Relaxed structures from a DFT study of these cases:
- an N vacancy with added F near the interface of Al2SiO5 on GaN(0001)
- an N vacancy near the interface of Al2SiO5 on GaN(0001)

They can include metastable forms and reference structures, such as a clean host or a free molecule. Learned potentials proposed many of the starting structures, and made any amorphous part.

A periodic cell (Al30FGa75H4N74O76Si15, charge +1, net moment 1 μB), relaxed in HSE06:
275
Lattice="11.4785 0 0 -0.4415 11.47 0 0.5053 -0.5656 23.5528" pbc="T T T"
N 3.58 0.935 0.037
N 0.988 10.147 0.048
N 0.461 1.673 0.065
N 2.689 3.974 0.095
N 8.065 5.562 0.083
N 10.275 7.857 0.074
N 7.229 8.611 0.06
N 9.372 10.88 0.083
Ga 8.453 0.735 0.496
Ga 5.377 1.503 0.494
Ga 7.565 3.742 0.543
Ga 3.628 7.545 0.539
Ga 10.677 3.015 0.64
Ga 4.502 4.526 0.578
Ga 1.41 5.31 0.626
Ga 9.865 6.017 0.614
Ga 6.686 6.832 0.631
Ga 5.841 9.841 0.567
Ga 2.809 10.567 0.594
Ga 2.235 2.202 0.689
Ga 0.578 8.343 0.659
Ga 8.929 9.091 0.728
Ga -0.342 11.388 0.714
N 8.462 0.698 2.482
N 5.389 1.455 2.48
N 7.589 3.75 2.514
N 4.504 4.511 2.55
N 3.608 7.573 2.539
N 5.838 9.89 2.534
N 2.281 2.204 2.617
N 10.676 2.992 2.587
N 1.416 5.311 2.578
N 9.815 6.051 2.573
N 6.713 6.819 2.589
N 0.553 8.346 2.594
N 8.937 9.11 2.645
N 2.749 10.628 2.56
N -0.356 11.385 2.633
Ga 5.825 3.24 3.15
Ga 6.707 0.196 3.163
Ga 3.636 0.935 3.185
Ga 0.51 1.709 3.228
Ga 8.898 2.478 3.165
Ga 2.742 4.017 3.171
Ga 11.133 4.778 3.202
Ga 8.036 5.534 3.176
Ga 4.936 6.3 3.167
Ga 1.875 7.076 3.228
Ga 10.266 7.827 3.228
Ga 7.147 8.603 3.202
Ga 4.071 9.35 3.174
Ga 0.995 10.127 3.231
Ga 9.341 10.907 3.22
N 6.71 0.19 5.133
N 8.907 2.473 5.125
N 5.823 3.241 5.115
N 2.734 4.017 5.13
N 8.037 5.533 5.139
N 4.937 6.303 5.132
N 4.062 9.365 5.147
N 3.618 0.947 5.155
N 0.511 1.703 5.175
N 11.133 4.77 5.151
N 1.86 7.081 5.178
N 10.261 7.841 5.18
N 7.146 8.605 5.159
N 0.984 10.135 5.186
N 9.356 10.9 5.17
Ga 2.28 2.241 5.737
Ga 11.565 -0.082 5.815
Ga 8.475 0.699 5.782
Ga 5.386 1.468 5.751
Ga 10.669 2.99 5.765
Ga 7.585 3.746 5.754
Ga 4.501 4.521 5.75
Ga 1.418 5.289 5.772
Ga 9.808 6.046 5.761
Ga 6.7 6.81 5.756
Ga 3.634 7.58 5.79
Ga 0.548 8.357 5.821
Ga 8.914 9.109 5.784
Ga 5.82 9.874 5.784
Ga 2.748 10.631 5.806
N 8.486 0.691 7.738
N 5.367 1.47 7.721
N 2.24 2.267 7.701
N 10.669 2.989 7.721
N 7.58 3.736 7.716
N 4.494 4.514 7.712
N 1.417 5.297 7.724
N 9.82 6.046 7.707
N 6.697 6.805 7.713
N 3.637 7.579 7.744
N 8.918 9.102 7.743
N 5.812 9.873 7.748
N 11.565 -0.093 7.792
N 0.563 8.38 7.784
N 2.749 10.651 7.806
Ga 6.705 0.197 8.324
Ga 3.577 1.012 8.283
Ga 11.139 4.767 8.334
Ga 8.042 5.538 8.285
Ga 10.262 7.831 8.337
Ga 0.491 1.709 8.352
Ga 8.918 2.479 8.356
Ga 5.807 3.251 8.352
Ga 2.736 4.037 8.351
Ga 4.94 6.283 8.375
Ga 1.878 7.07 8.371
Ga 7.146 8.585 8.353
Ga 4.063 9.34 8.433
Ga 9.344 10.871 8.408
Ga 0.997 10.155 8.474
N 8.069 5.537 10.214
N 6.743 0.197 10.252
N 0.477 1.684 10.325
N 8.938 2.484 10.323
N 5.802 3.231 10.315
N 2.735 4.037 10.331
N 11.159 4.748 10.289
N 4.955 6.212 10.336
N 1.885 7.051 10.308
N 10.288 7.801 10.275
N 7.14 8.56 10.301
N 4.09 9.232 10.397
N 9.333 10.845 10.394
N 1.006 10.16 10.517
Ga 2.212 2.28 10.82
Ga 7.606 3.799 10.849
Ga 9.822 6.029 10.832
Ga 6.722 6.764 10.872
Ga 0.54 8.289 10.925
Ga 5.854 9.861 10.919
Ga 8.484 0.7 10.958
Ga 5.625 1.472 11.044
Ga 10.68 3.011 10.97
Ga 4.494 4.483 11.048
Ga 1.404 5.313 10.959
Ga 8.909 9.01 10.991
Ga 11.499 -0.071 11.053
F 3.878 0.594 11.08
Ga 3.65 7.426 11.089
Ga 2.766 10.214 11.342
H 9.036 8.656 12.476
O 5.999 10.447 12.599
O 2.246 2.08 12.664
O 7.607 3.84 12.695
O 9.798 5.687 12.676
O 6.846 6.392 12.654
O 0.945 8.215 12.722
O 8.395 1.098 12.827
O 5.548 1.849 12.847
O 11.11 0.369 12.894
O 11.112 3.153 12.864
O 4.151 4.107 12.906
O 1.158 5.447 12.853
O 3.555 6.964 12.856
O 3.339 10.026 13.038
Al 0.64 1.777 13.49
Al 7.201 2.293 13.458
Al 11.113 4.825 13.497
Al 8.21 5.449 13.498
Al 3.883 2.198 13.572
Al 2.162 6.595 13.803
Al 9.528 0.173 13.888
O 8.136 10.094 13.984
Si 6.446 10.091 14.077
Si 0.535 8.792 14.174
Al 6.333 7.019 14.252
Si 4.271 4.714 14.44
Si 2.87 10.668 14.426
O 3.498 0.767 14.462
O 5.933 8.639 14.522
O 10.477 8.821 14.466
O 1.295 10.182 14.48
O 8.103 7.021 14.608
O 8.835 4.478 14.832
O 5.554 5.561 14.806
Al 8.812 8.621 14.837
O 1.167 7.514 15.046
O 7.198 2.393 15.126
O 4.072 3.192 15.117
O 2.956 5.471 15.103
O 6.478 -0.313 15.182
O 0.857 1.74 15.155
O 11.222 5.252 15.269
O 9.776 0.748 15.461
O 3.55 10.26 15.899
Si 9.794 4.76 16.029
Al 0.109 6.767 16.427
O 8.58 9.248 16.391
Al 1.09 0.861 16.562
Si 6.709 2.438 16.605
Al 5.624 -0.369 16.677
O 5.332 1.533 16.835
Al 3.662 2.439 16.784
O 10.124 3.381 16.858
O 9.703 6.122 16.943
O 0.792 10.625 16.917
Al 9.505 1.332 17.016
O 1.785 3.526 17.014
Al 2.785 5.065 16.989
O 6.633 3.894 17.233
O 2.729 1.008 17.258
O 1.472 6.209 17.418
O 11.176 8.188 17.351
Al 2.664 10.664 17.43
O 7.799 1.604 17.555
Al 0.238 3.255 17.725
O 4.041 3.922 17.738
O 3.892 6.623 17.701
O 6.708 6.782 17.74
Si 8.145 9.703 17.821
O 6.535 10.146 17.778
O 11.32 1.4 17.875
Si 0.401 9.442 17.972
O 9.388 -0.284 18.211
Al 8.432 6.735 18.222
O 2.028 9.072 18.21
O 4.221 10.841 18.242
Si 5.321 6.912 18.532
Al 2.419 7.345 18.461
Al 5.589 4.107 18.606
O 8.46 8.446 18.796
O 11.316 4.114 19.176
Al 5.447 10.073 19.235
O 11.237 10.189 19.213
Al 10.758 0.15 19.255
O 8.833 5.317 19.264
O 4.968 8.319 19.272
Al 7.542 1.736 19.415
O 9.165 2.554 19.471
O 6.196 2.824 19.644
O 5.381 5.602 19.559
Si 9.762 4.1 19.671
O 7.106 0.083 19.987
O 2.064 6.968 20.057
O 10.684 0.91 20.9
O 5.348 10.028 21.09
O 1.736 -0.365 21.309
O 1.414 2.578 21.319
O 10.121 3.832 21.299
O 2.319 4.736 21.322
O 9.385 7.307 21.315
O 7.657 1.993 21.352
O 4.603 2.629 21.42
O 6.343 7.504 21.362
O 2.921 9.052 21.377
O 8.033 9.845 21.357
Al 9.434 2.156 21.532
Si 6.232 2.946 21.521
O 6.68 4.489 21.507
Al 5.655 5.886 21.52
O 0.294 6.043 21.488
Si 2.402 6.366 21.505
O 4.039 6.69 21.514
Al 4.599 8.445 21.549
O 0.227 8.658 21.468
Si 6.755 10.797 21.491
Al 0.459 4.244 21.584
Al 7.922 8.133 21.716
Al 0.827 1.001 21.762
Al 3.044 3.218 21.802
Si 1.513 9.601 21.826
Si 10.87 7.327 21.871
H 4.033 0.37 22.571
H 8.531 5.012 22.618
H 9.878 10.232 22.619
N 7.174 -0.336 23.26
N 9.459 1.941 23.429
N 6.307 2.699 23.422
N 2.307 6.535 23.379
N 11.683 4.182 23.522
N 5.465 5.727 23.54
N 4.622 8.75 23.508

A periodic cell (Al30FGa75H4N74O76Si15, charge +1, net moment 1 μB), relaxed in HSE06:
275
Lattice="11.4785 0 0 -0.4415 11.47 0 0.5053 -0.5656 23.5528" pbc="T T T"
N 3.586 0.932 0.041
N 0.468 1.67 0.067
N 2.694 3.969 0.099
N 8.073 5.56 0.082
N 10.281 7.853 0.075
N 7.236 8.609 0.057
N 0.995 10.143 0.051
N 9.379 10.877 0.082
Ga 8.46 0.732 0.495
Ga 5.383 1.501 0.497
Ga 7.572 3.74 0.542
Ga 3.635 7.541 0.538
Ga 10.683 3.01 0.643
Ga 4.508 4.523 0.579
Ga 1.416 5.305 0.63
Ga 9.872 6.013 0.615
Ga 6.694 6.83 0.629
Ga 5.848 9.837 0.563
Ga 2.816 10.563 0.595
Ga 2.241 2.198 0.694
Ga 0.584 8.339 0.659
Ga 8.935 9.088 0.726
Ga -0.335 11.385 0.715
N 8.472 0.697 2.48
N 5.396 1.454 2.486
N 7.599 3.75 2.513
N 3.614 7.57 2.538
N 5.847 9.887 2.531
N 2.29 2.201 2.624
N 10.685 2.99 2.591
N 4.51 4.51 2.551
N 1.423 5.308 2.582
N 9.823 6.049 2.574
N 6.721 6.818 2.587
N 0.56 8.342 2.593
N 8.945 9.108 2.644
N 2.757 10.627 2.564
N -0.348 11.385 2.634
Ga 5.834 3.244 3.145
Ga 6.719 0.191 3.156
Ga 3.643 0.934 3.191
Ga 0.517 1.708 3.234
Ga 8.906 2.477 3.165
Ga 2.749 4.015 3.177
Ga 11.14 4.777 3.206
Ga 8.044 5.535 3.176
Ga 4.944 6.299 3.167
Ga 1.882 7.074 3.23
Ga 10.273 7.825 3.229
Ga 7.156 8.6 3.201
Ga 4.081 9.345 3.167
Ga 1 10.123 3.227
Ga 9.35 10.905 3.22
N 6.727 0.185 5.124
N 8.917 2.474 5.127
N 5.835 3.251 5.109
N 2.741 4.017 5.139
N 8.047 5.537 5.139
N 4.945 6.303 5.133
N 4.074 9.357 5.139
N 3.629 0.946 5.175
N 0.521 1.704 5.183
N 11.14 4.771 5.156
N 1.867 7.08 5.18
N 10.268 7.841 5.179
N 7.156 8.604 5.158
N 0.986 10.132 5.18
N 9.368 10.899 5.17
Ga 5.42 1.475 5.724
Ga 2.283 2.248 5.747
Ga 11.574 -0.083 5.822
Ga 8.489 0.699 5.78
Ga 10.676 2.993 5.772
Ga 7.598 3.752 5.754
Ga 4.509 4.524 5.755
Ga 1.424 5.292 5.78
Ga 9.816 6.049 5.766
Ga 6.708 6.811 5.759
Ga 3.643 7.577 5.793
Ga 0.553 8.355 5.824
Ga 8.923 9.108 5.787
Ga 5.829 9.871 5.78
Ga 2.752 10.607 5.786
N 8.498 0.695 7.735
N 5.406 1.483 7.693
N 2.273 2.25 7.736
N 10.685 2.99 7.728
N 7.594 3.744 7.714
N 4.499 4.519 7.717
N 1.425 5.297 7.732
N 9.829 6.051 7.712
N 6.702 6.809 7.715
N 3.642 7.581 7.744
N 8.927 9.105 7.745
N 5.818 9.875 7.742
N 11.576 -0.088 7.795
N 0.569 8.383 7.781
N 2.752 10.633 7.79
Ga 3.629 0.976 8.086
Ga 6.721 0.193 8.315
Ga 11.144 4.773 8.344
Ga 8.05 5.546 8.293
Ga 0.503 1.708 8.363
Ga 8.926 2.483 8.358
Ga 5.822 3.269 8.352
Ga 2.744 4.043 8.368
Ga 4.944 6.292 8.387
Ga 1.883 7.078 8.379
Ga 10.273 7.836 8.351
Ga 7.154 8.588 8.357
Ga 4.073 9.336 8.447
Ga 9.353 10.875 8.412
Ga 0.997 10.152 8.498
F 3.652 1.39 10.097
N 6.713 0.21 10.242
N 8.071 5.548 10.219
N 0.48 1.699 10.336
N 8.928 2.489 10.324
N 5.809 3.259 10.31
N 2.724 4.074 10.35
N 11.156 4.755 10.298
N 4.949 6.237 10.344
N 1.886 7.078 10.312
N 10.3 7.811 10.287
N 7.147 8.571 10.303
N 4.089 9.253 10.4
N 9.323 10.864 10.393
N 1 10.172 10.515
Ga 7.599 3.81 10.849
Ga 9.821 6.044 10.844
Ga 2.111 2.409 10.934
Ga 6.72 6.777 10.877
Ga 0.561 8.326 10.944
Ga 5.847 9.867 10.918
Ga 8.461 0.706 10.957
Ga 5.553 1.483 10.988
Ga 10.658 3.018 10.972
Ga 1.396 5.358 10.963
Ga 8.916 9.022 10.991
Ga 11.503 -0.074 11.056
Ga 4.498 4.51 11.062
Ga 3.641 7.471 11.11
Ga 2.854 10.417 11.365
H 9.046 8.689 12.48
O 6.015 10.432 12.6
O 2.232 2.062 12.715
O 7.583 3.824 12.696
O 9.785 5.667 12.684
O 6.836 6.379 12.656
O 0.924 8.165 12.75
O 8.371 1.086 12.825
O 5.498 1.812 12.803
O 11.088 0.357 12.901
O 11.11 3.139 12.868
O 4.145 4.086 12.909
O 1.151 5.433 12.859
O 3.548 6.926 12.854
O 3.347 9.911 13.077
Al 7.161 2.269 13.435
Al 0.605 1.751 13.522
Al 11.107 4.815 13.501
Al 8.194 5.43 13.504
Al 3.876 2.164 13.596
Al 2.144 6.601 13.8
Al 9.502 0.159 13.889
O 8.122 10.079 14.009
Si 6.431 10.073 14.084
Si 0.523 8.776 14.19
Al 6.318 7.002 14.254
Si 4.253 4.699 14.44
Si 2.875 10.614 14.432
O 3.505 0.716 14.455
O 5.92 8.621 14.53
O 10.466 8.805 14.488
O 1.283 10.168 14.488
O 8.089 7.004 14.613
O 8.815 4.458 14.841
O 5.54 5.542 14.808
Al 8.799 8.603 14.851
O 7.129 2.38 15.102
O 4.051 3.174 15.123
O 2.943 5.461 15.107
O 1.159 7.504 15.07
O 6.455 -0.329 15.187
O 0.841 1.725 15.181
O 11.21 5.235 15.273
O 9.752 0.753 15.455
O 3.538 10.231 15.924
Si 9.781 4.746 16.031
Al 0.1 6.752 16.439
O 8.574 9.22 16.41
Al 1.08 0.828 16.575
Si 6.684 2.426 16.596
Al 5.603 -0.381 16.683
O 5.309 1.523 16.846
Al 3.633 2.434 16.802
O 10.118 3.364 16.856
O 9.693 6.108 16.945
O 0.778 10.597 16.929
Al 9.496 1.333 17.014
O 1.794 3.507 17.015
Al 2.784 5.059 16.988
O 6.623 3.883 17.226
O 2.715 0.987 17.269
O 1.466 6.19 17.429
O 11.167 8.161 17.384
Al 2.653 10.644 17.447
O 7.786 1.599 17.542
Al 0.238 3.238 17.713
O 4.037 3.919 17.746
O 3.887 6.621 17.707
O 6.702 6.775 17.744
Si 8.134 9.693 17.832
O 6.525 10.136 17.784
O 11.313 1.385 17.878
Si 0.389 9.422 17.994
O 9.375 -0.291 18.214
Al 8.427 6.73 18.227
O 2.017 9.059 18.233
O 4.21 10.832 18.258
Si 5.316 6.907 18.538
Al 2.41 7.33 18.469
Al 5.589 4.102 18.604
O 8.444 8.439 18.815
O 11.315 4.103 19.16
Al 5.441 10.068 19.242
O 11.222 10.179 19.227
Al 10.746 0.143 19.258
O 8.832 5.308 19.267
O 4.967 8.312 19.285
Al 7.539 1.731 19.406
O 9.165 2.544 19.463
O 6.199 2.823 19.646
O 5.38 5.595 19.563
Si 9.765 4.09 19.664
O 7.104 0.081 19.987
O 2.067 6.959 20.068
O 10.685 0.904 20.902
O 5.353 10.025 21.096
O 1.74 -0.371 21.311
O 1.418 2.572 21.32
O 10.128 3.82 21.291
O 2.323 4.729 21.329
O 9.391 7.305 21.315
O 7.661 1.987 21.351
O 4.608 2.622 21.424
O 6.349 7.499 21.363
O 2.928 9.048 21.379
O 8.039 9.848 21.359
Al 9.437 2.149 21.532
Si 6.237 2.941 21.521
O 6.686 4.484 21.51
Al 5.662 5.88 21.52
O 0.291 6.031 21.491
Si 2.412 6.358 21.512
O 4.046 6.684 21.519
Al 4.606 8.439 21.546
O 0.236 8.649 21.47
Si 6.759 10.798 21.492
Al 0.463 4.237 21.589
Al 7.929 8.134 21.71
Al 0.83 0.995 21.762
Al 3.049 3.21 21.805
Si 1.52 9.595 21.828
Si 10.875 7.32 21.872
H 4.039 0.368 22.576
H 8.54 5.01 22.617
H 9.886 10.229 22.618
N 7.18 -0.338 23.262
N 9.466 1.938 23.43
N 6.314 2.696 23.425
N 2.313 6.529 23.382
N 11.689 4.177 23.525
N 5.473 5.723 23.542
N 4.628 8.746 23.509

A periodic cell (Al30FGa75H4N74O76Si15), relaxed in HSE06:
275
Lattice="11.4785 0 0 -0.4415 11.47 0 0.5053 -0.5656 23.5528" pbc="T T T"
N 3.577 0.941 0.032
N 0.985 10.154 0.046
N 0.457 1.678 0.06
N 2.686 3.981 0.092
N 8.062 5.568 0.082
N 10.273 7.863 0.074
N 7.224 8.618 0.059
N 9.368 10.886 0.082
Ga 8.448 0.741 0.501
Ga 5.374 1.511 0.496
Ga 7.561 3.748 0.545
Ga 3.626 7.553 0.545
Ga 10.673 3.019 0.641
Ga 4.499 4.533 0.581
Ga 1.408 5.317 0.628
Ga 9.861 6.023 0.617
Ga 6.682 6.839 0.633
Ga 5.836 9.848 0.573
Ga 2.807 10.573 0.598
Ga 2.232 2.208 0.689
Ga 0.576 8.351 0.663
Ga 8.924 9.097 0.731
Ga -0.344 11.393 0.718
N 8.456 0.704 2.482
N 5.385 1.463 2.475
N 7.584 3.757 2.511
N 4.502 4.519 2.547
N 3.605 7.584 2.539
N 5.832 9.899 2.537
N 2.278 2.211 2.61
N 10.672 2.999 2.583
N 1.413 5.321 2.574
N 9.811 6.06 2.572
N 6.71 6.828 2.587
N 0.55 8.356 2.594
N 8.933 9.117 2.645
N 2.746 10.636 2.556
N -0.358 11.391 2.632
Ga 6.699 0.206 3.176
Ga 3.632 0.943 3.192
Ga 0.508 1.717 3.233
Ga 8.894 2.485 3.169
Ga 5.819 3.244 3.16
Ga 2.738 4.022 3.175
Ga 11.13 4.785 3.204
Ga 8.032 5.542 3.18
Ga 4.932 6.309 3.173
Ga 1.872 7.085 3.233
Ga 10.264 7.836 3.234
Ga 7.141 8.612 3.209
Ga 4.064 9.363 3.19
Ga 0.997 10.137 3.245
Ga 9.338 10.916 3.226
N 6.699 0.203 5.14
N 3.613 0.957 5.143
N 8.902 2.481 5.122
N 5.816 3.244 5.118
N 2.731 4.026 5.122
N 11.129 4.779 5.145
N 8.033 5.541 5.137
N 4.933 6.316 5.132
N 0.507 1.71 5.169
N 1.857 7.091 5.176
N 10.26 7.852 5.181
N 7.142 8.615 5.16
N 4.053 9.383 5.157
N 0.988 10.148 5.194
N 9.351 10.909 5.171
Ga 11.564 -0.072 5.825
Ga 8.466 0.708 5.789
Ga 5.361 1.474 5.791
Ga 2.283 2.245 5.757
Ga 10.667 2.996 5.767
Ga 7.578 3.752 5.759
Ga 4.496 4.528 5.754
Ga 1.417 5.297 5.773
Ga 9.806 6.054 5.764
Ga 6.696 6.82 5.762
Ga 3.63 7.595 5.798
Ga 0.549 8.371 5.831
Ga 8.911 9.118 5.791
Ga 5.813 9.886 5.796
Ga 2.749 10.666 5.855
N 8.478 0.698 7.739
N 5.339 1.476 7.742
N 2.234 2.281 7.678
N 10.662 2.999 7.714
N 7.578 3.745 7.714
N 4.492 4.525 7.705
N 1.411 5.314 7.715
N 9.817 6.056 7.705
N 6.697 6.815 7.713
N 3.634 7.591 7.746
N 8.915 9.109 7.745
N 11.564 -0.089 7.793
N 0.563 8.392 7.789
N 5.809 9.882 7.755
N 2.753 10.691 7.836
Ga 6.688 0.215 8.332
Ga 0.498 1.722 8.348
Ga 2.726 4.04 8.348
Ga 11.139 4.774 8.332
Ga 8.04 5.544 8.288
Ga 10.263 7.84 8.341
Ga 8.916 2.486 8.359
Ga 5.799 3.251 8.351
Ga 4.936 6.29 8.374
Ga 1.876 7.076 8.379
Ga 7.142 8.596 8.361
Ga 4.05 9.361 8.444
Ga 9.344 10.882 8.411
Ga 3.543 1.068 8.524
Ga 1.011 10.169 8.489
N 8.073 5.542 10.214
N 6.745 0.202 10.259
N 0.499 1.687 10.31
N 8.951 2.49 10.322
N 5.815 3.24 10.31
N 2.727 4.029 10.312
N 11.16 4.753 10.283
N 4.963 6.206 10.328
N 1.883 7.043 10.314
N 10.287 7.802 10.277
N 7.145 8.565 10.307
N 4.098 9.213 10.404
N 9.337 10.85 10.392
N 1.018 10.147 10.536
Ga 2.378 2.131 10.66
Ga 7.612 3.799 10.845
Ga 9.828 6.027 10.831
Ga 10.72 3.001 10.95
Ga 1.421 5.28 10.95
Ga 6.722 6.765 10.869
Ga 0.542 8.281 10.927
Ga 5.852 9.869 10.923
Ga 11.516 -0.057 11.032
Ga 8.488 0.71 10.953
Ga 5.589 1.473 11.025
Ga 4.475 4.471 11.02
Ga 8.914 9.017 10.99
Ga 3.655 7.409 11.083
Ga 2.779 10.162 11.393
F 4.042 0.402 11.467
H 9.052 8.675 12.479
O 2.283 2.058 12.581
O 5.995 10.425 12.616
O 7.638 3.85 12.692
O 9.81 5.694 12.681
O 6.854 6.397 12.653
O 0.923 8.192 12.734
O 8.416 1.1 12.829
O 5.589 1.891 12.84
O 1.166 5.442 12.849
O 3.568 6.929 12.849
O 11.131 0.367 12.881
O 11.126 3.151 12.853
O 4.149 4.103 12.881
O 3.307 9.823 13.103
Al 0.696 1.782 13.423
Al 7.225 2.304 13.449
Al 3.89 2.156 13.516
Al 11.126 4.818 13.483
Al 8.22 5.453 13.491
Al 2.165 6.594 13.789
Al 9.558 0.179 13.877
O 8.151 10.1 13.994
Si 6.459 10.084 14.087
Si 0.533 8.781 14.183
Al 6.328 7.004 14.25
O 3.541 0.7 14.391
Si 4.262 4.692 14.411
Si 2.872 10.607 14.422
O 5.962 8.63 14.549
O 10.479 8.779 14.508
O 1.272 10.183 14.499
O 8.101 7.009 14.614
O 8.822 4.48 14.838
O 5.543 5.542 14.797
Al 8.803 8.613 14.84
O 0.901 1.735 15.099
O 7.234 2.37 15.125
O 4.057 3.161 15.081
O 2.954 5.455 15.094
O 1.187 7.512 15.054
O 6.488 -0.325 15.197
O 11.219 5.254 15.263
O 9.819 0.727 15.466
O 3.544 10.243 15.916
Si 9.793 4.762 16.022
Al 0.11 6.769 16.415
O 8.568 9.232 16.399
Al 1.079 0.852 16.512
Si 6.714 2.429 16.593
Al 5.61 -0.374 16.672
Al 3.658 2.438 16.749
O 5.332 1.53 16.821
O 10.124 3.379 16.851
O 9.703 6.119 16.944
O 0.781 10.627 16.93
Al 9.505 1.329 17.004
O 1.779 3.525 17
Al 2.78 5.062 16.962
O 2.723 1.006 17.217
O 6.634 3.885 17.223
O 1.47 6.203 17.412
O 11.179 8.178 17.366
Al 2.653 10.668 17.43
O 7.801 1.6 17.555
Al 11.716 3.251 17.714
O 4.041 3.92 17.709
O 3.889 6.629 17.695
O 6.705 6.779 17.743
Si 8.138 9.699 17.826
O 6.529 10.144 17.788
O 11.321 1.398 17.858
Si 0.397 9.439 17.98
O 9.385 -0.288 18.211
Al 8.433 6.736 18.216
O 2.024 9.073 18.215
O 4.211 10.85 18.249
Si 5.315 6.912 18.529
Al 2.412 7.34 18.453
Al 5.583 4.105 18.588
O 8.455 8.443 18.804
Al 10.759 0.154 19.244
O 11.317 4.11 19.166
Al 5.437 10.075 19.235
O 11.23 10.186 19.22
O 8.835 5.319 19.264
O 4.965 8.319 19.273
Al 7.539 1.742 19.41
O 9.164 2.557 19.469
O 6.193 2.831 19.637
O 5.37 5.597 19.551
Si 9.765 4.101 19.665
O 7.1 0.092 19.992
O 2.061 6.969 20.053
O 10.685 0.915 20.891
O 5.343 10.031 21.089
O 1.737 -0.361 21.306
O 7.656 2.004 21.348
O 1.414 2.582 21.317
O 10.123 3.834 21.293
O 2.314 4.742 21.322
O 9.382 7.313 21.318
O 4.6 2.638 21.413
O 6.34 7.506 21.36
O 2.917 9.053 21.374
O 8.028 9.849 21.355
Al 9.433 2.16 21.528
Si 6.23 2.954 21.519
O 6.679 4.497 21.503
Al 5.65 5.889 21.519
O 0.289 6.048 21.486
Si 2.399 6.372 21.503
O 4.036 6.694 21.509
Al 4.596 8.448 21.55
O 0.225 8.661 21.467
Si 6.75 10.802 21.492
Al 0.457 4.25 21.587
Al 7.918 8.138 21.716
Al 0.825 1.005 21.759
Al 3.042 3.224 21.802
Si 1.511 9.605 21.826
Si 10.867 7.332 21.873
H 4.031 0.374 22.567
H 8.528 5.019 22.616
H 9.874 10.239 22.619
N 7.17 -0.33 23.258
N 9.456 1.946 23.425
N 6.304 2.706 23.417
N 2.304 6.543 23.376
N 11.68 4.188 23.52
N 5.462 5.734 23.537
N 4.619 8.756 23.506
